DFT results

Calculations on the (11-20) surface of wurtzite AlAs [P63mc] (6.0 Å film) with HSE06@PBE yield an ionization potential of 5.9 eV. In experiments on AlAs (F-43m), the ionisation energy is 6 eV.

With HSE06, we obtain for a neutral As monovacancy (next to 4 Ga and 2 In) in In4Ga3As2Sb5 [P1] (28-atom cell, chemical potentials of the pure elements) (remark: doubtful: it includes the strain energy of another functional's geometry) a formation energy of 0.3 eV.

Calculations on the (1 1 0) surface plane of YWC2 [Pnma] (7.2 Å slab) with r²SCAN yield a surface energy of 2.5 J/m2.

Calculations on Pb substituting for In (site 1 of 2) in Pd12In3Sn [P4/mmm] (1 in 6) with r²SCAN yield a substitution energy of 0.6 eV.

With r²SCAN+rVV10, we obtain for MnAlTe4 [P2/m] a magnetic moment of 0.5 μB/atom.

Calculations on substitutional Ru on the Rh site in HfRh2Ga [I4/mmm] (1 in every 16 substituted) with BEEF-vdW (remark: doubtful: it includes the strain energy of another functional's geometry) yield a substitution energy of 0.5 eV.

Calculations on Sr substituting for Ta (7-fold site) in Ta3B4 [Immm] (1 in 15) with HSE06 yield a density of states within about 0.4 eV of the Fermi level of 0.195 states/eV per atom.

Calculations on a sheet of VSnPtS6 [Cm] (1 layer) with HSE06+D3(BJ) yield a largest spin moment on one atom of 1.111 μB.

With r²SCAN, we obtain for a neutral Ti monovacancy (site 3 of 3) in Zr5Ti3N8 [P2/m] (32-atom supercell) a density of states within about 0.4 eV of the Fermi level of 0.324 states/eV per atom.

Calculations on substitutional Si on the Al site (site 1 of 4) in NiCu5Al4 [P3m1] (dopant: Si, 25%) with HSE06 yield a density of states within about 0.4 eV of the Fermi level of 0.248 states/eV per atom and a spin polarisation near the Fermi level of -6.42 %.

With r²SCAN, we obtain for a neutral W monovacancy (next to 4 S and 2 Te) in a sheet of NbW2S5Te (27-atom supercell) (remark: doubtful) a work function of 5.3 eV.

With GGA-PBEsol, we obtain for Sc4Zr3TiCo8 [Pm-3m] a shear modulus (Hill average) of 63.38 GPa, a Young's modulus (Hill average) of 166.0 GPa, a highest zone-centre vibration of the computed cell of 303.3 cm⁻¹, an energy of mixing from ScTiCo2 and ScZrCo2 in the Fm-3m structure of 6.074 meV/atom, a Poisson's ratio (Hill average) of 0.310 and a longitudinal speed of sound in a polycrystal of 5.772 km/s.

With r²SCAN, we obtain for a neutral Rb vacancy in Rb2OsF2Cl4 [C2/m] (36-atom cell) a largest shift of a host atom of 0.358 Å.

With PBEsol+DMFT, we obtain for Mn2ZnGa [Fm-3m] a largest lasting moment of a d shell in the paramagnet of 2.558 μB and a largest instantaneous moment of a d shell of 2.962 μB.

With r²SCAN, we obtain for Mn3Si2 [R-3m] a formation energy of -0.1 eV/atom.

Calculations on MgLa7 [Fm-3m] with r²SCAN yield a density of states within about 0.4 eV of the Fermi level of 1.269 states/eV per atom.

With SOGGA, we obtain for the (11-20) surface of HfTiN [P3m1] (12.4 Å film) a work function of 3.1 eV.

With GGA-PBEsol, we obtain for substitutional Ag on the Pt site in Cs2PtH4 [P42/mnm] (1 in every 4 substituted) a net spin moment of the cell of 1 μB and a largest spin moment on one atom of 0.172 μB.

With r²SCAN, we obtain for substitutional Fe on the Ir site (site 2 of 2) in TiCrIr6 [P-6m2] (1 in every 18 substituted) a lattice constant a of 5.425 Å, a lattice constant c of 4.353 Å, a mean distance from the doped site to its 12 nearest neighbours of 2.704 Å and a change in volume per atom of 0.279 %.

Calculations on a neutral S monovacancy in Zr4C2SbS [P-6m2] (32-atom supercell) with HISS yield a density of states within about 0.4 eV of the Fermi level of 0.316 states/eV per atom.

Calculations on the (11-20) surface plane of KCrS2 [P-3m1] (5.4 Å slab) with r²SCAN yield an electron affinity of 3.0 eV.

With HISS, we obtain for the (0 1 0) surface plane of VIr5 [Cmmm] (11.4 Å slab) a density of states within about 0.2 eV of the Fermi level of 0.610 states/eV per atom.

With HSE06, we obtain for La2Ir3Hg [R-3m] a density of states within about 0.4 eV of the Fermi level of 0.547 states/eV per atom.

With GAM, we obtain for the (1 1 0) surface plane of Sc2ZnN [Cmcm] (9.3 Å slab) a calculated band gap of 0.0 eV.

Calculations on GaAlSTeSe [P1] with r²SCAN yield a formation energy of -0.8 eV/atom.

With GGA-PBEsol, we obtain for the (3 1 1) surface plane of Cr [Im-3m] (5.5 Å slab) a surface energy of 4.0 J/m2. When Cr (bcc, Im-3m) is measured, the mean surface energy is 2.2 J/m².

Calculations on a neutral Zn-on-Pt antisite in ScPt2Zn3 [P6/mmm] (36-atom cell) with LDA yield a density of states within about 0.4 eV of the Fermi level of 0.491 states/eV per atom.

Calculations on the (10-10) surface plane of Mn3Ni [P63/mmc] (12.8 Å slab) with LDA (remark: doubtful: it includes the strain energy of another functional's geometry) yield a surface energy of 3.6 J/m2.

With LDA, we obtain for a neutral Sn monovacancy (site 1 of 2) in MgPb3Sn2Se6 [P3m1] (36-atom supercell) a calculated gap between filled and empty levels of 0.000 eV.

With PET-OMat-S (machine-learned potential), we obtain for VNi4Al [C2/m] a volume of 12 Å³/atom.

Calculations on the (1 1 0) surface plane of TiNb2Sn [F-43m] (7.0 Å slab) with r²SCAN yield a mean distance to the nearest neighbour of 2.816 Å, a distance between the film's outermost nuclei of 4.863 Å and a shortest distance between two atoms of 2.772 Å.

Calculations on substitutional Be on the Li site in Li2O [Fm-3m] (1 in every 32 substituted) with r²SCAN yield a lattice constant a of 4.574 Å, a mean distance from the doped site to its 4 nearest neighbours of 1.736 Å and a change in volume per atom of 0.049 %.